{"compound": "ordered Hg0.75Zn0.25S0.5Se0.5", "space_group": "Cmm2", "method": "HSE06", "calculated minimum direct band gap [eV]": 0.661}